SiH3SiHSiH3/Si-terminated CoSi2(111) with an Cl precoverage of 9.0 nm⁻², slab area 1.12 × 10⁻¹⁴ cm² per cell by RPBE//rev-vdW-DF2 (remark: the same calculation in rev-vdW-DF2 missed its lab check on clean surfaces; the layer rearranges into a higher form than its reference, and a lower one may exist; may include a further rebuilding of the surface) → formation energy (against SiH4(g) and H2(g)) 3.11 eV
the reaction MoO2Cl2* → MoOCl2* + O* on Si-terminated Mo3Si(110) precovered with 7.4 Cl per nm², 1.35 nm² cell by harmonic transition-state theory on r2SCAN+rVV10//rev-vdW-DF2 (remark: the same calculation in rev-vdW-DF2 missed its lab check on clean surfaces' barriers; the layer rearranges into a higher form than its reference, and a lower one may exist; any barrier to entering the layer is left out; may be too fast, as any rise to the separated fragments isn't counted) → log10 of the reaction probability per collision from the gas (300 °C, if the layer doesn't block it) 0.0
InAlP2 (P-4m2) with Cd on 6.25% of the In sites (6.8×10²⁰ cm⁻³), ordered alloy, periodic array of neutral dopants, at the undoped r2SCAN lattice, no spin-orbit coupling by DFT-r2SCAN (remark: the same calculation in HSE06 missed its lab check) → optical effective mass along c (undoped host with as many holes in rigid bands) 0.747 m_e, optical effective mass perpendicular to c (undoped host with as many holes in rigid bands) 0.625 m_e
cleavage of TaBr5* into TaBr4* + Br* on a TaSi2(10-12) slab terminated by Si and pre-covered by 3.9 N(CH3)2 per nm², slab area 1.53 × 10⁻¹⁴ cm² per cell by r2SCAN+rVV10//rev-vdW-DF2 (remark: the same calculation in rev-vdW-DF2 missed its lab check on clean surfaces' barriers; the surface itself rearranges; it binds differently on the clean surface) → energy of the transition state less that on the clean surface, both relative to the gas 1.63 eV
α-cristobalite SiO2 (101) with silanol number αOH = 4.9 nm⁻² (single silanols), surface O atom (bonded to Si, and to V of the adsorbate; 0.1 Å above the adsorbate-free surface's top heavy atom) beside the adsorbed product of the step O-VOCl2* + NH3 → O-VOCl(NH2)* + HCl (earlier: VOCl3 binds at O-H and loses Cl as HCl), at a coverage of 0.61/nm² by PBEsol ΔSCF on r2SCAN+rVV10 geometries (remark: its lab check passed, but had no case like this; the product may have lower forms) → core-level O 1s binding energy (from the vacuum level of the adsorbate-free surface, calibrated to one measured line) 537.54 eV, core-level O 1s binding-energy shift (relative to the substrate's own line) -0.40 eV
AlP (F-43m), Mg on Al's site at the Al core of the 30° Shockley partial, Burgers vector 1/6⟨112⟩, line along ⟨110⟩, glide plane (111), core structure: glide set, with its core atoms paired along the line, one defect per 15.5 Å of line by DFT-r2SCAN (remark: this method missed its lab check in Si) → binding energy to the dislocation (positive if they attract, charge 0) 1.40 eV
6-cation-layer unsupported (101) slab of anatase TiO2 (space group I41/amd), bare 2×1 supercell of 39 Å² with 1 Ba substituting for Ti and 1 O vacancy, dopants in cation layer 2 from the surface by PBEsol on r2SCAN+rVV10 geometries (remark: the same calculation in r2SCAN+rVV10 missed its lab check) → segregation energy from the film's middle (negative if favorable) -0.559 eV per Ba
tetragonal tungsten disilicide (#139), B_i center by DFT-PBEsol (remark: not checked against measurements; may not be converged with the cell's size) → formation energy relative to that of B's most stable site (extreme Si-rich limit, where a native defect costs no energy) 0.68 eV
3C-silicon carbide (#216), (C_Si–V_Si) defect complex, 3C stacking, Q = -1 e, electron spin 3/2, symmetry ≈ Cs by DFT-HSE06 → net spin on all the C atoms 2.87 electrons, net spin on all the Si atoms 0.13 electrons
InAlP2:Si (space group P-4m2) with Si substituting 6.25% of P, [Si_P] = 1.4×10²¹ cm⁻³, ordered alloy phase, periodic dopants in the neutral charge state, undoped r2SCAN lattice vectors, spin-orbit effects omitted by HSE06 on r2SCAN geometries (remark: not checked against measurements; its carriers are neither clearly free nor bound) → shift of the conduction band edge on doping (aligned at the host's cores) 0.031 eV, spectral weight kept by the conduction band edge 99 %, share of the conduction band edge on Si 1.2 %
amorphous InGaO_x (In/Ga = 1/2), O atom (neighbours Ga at 1.86 Å (which has 4 O), Ga at 1.89 Å (5 O), In at 2.13 Å (4 O); 3.47 Å from the defect) at interstitial H (charge -1; as H on metal; nearest metals Ga at 1.6 Å, In at 1.9 Å, Ga at 2.9 Å, Ga at 3.3 Å and In at 3.6 Å) by HSE06 ΔSCF on r2SCAN geometries (remark: not checked against measurements; a learned potential made the glass; usually not the lowest form at this charge; without the cell's charged background, about 0.2 eV higher per unit of positive charge) → core-level O 1s binding-energy shift (relative to its element's mean in the defect-free film) 0.32 eV
gaseous MoCl(PMe3)2, name: chlorobis(trimethylphosphine)molybdenum by binary-encounter-Bethe (BEB) theory on G0W0 levels//ωB97X-D3(BJ) (remark: not checked against measurements) → peak total electron-impact ionization cross section 40.0 Å², electron energy at the peak of the ionization cross section 64 eV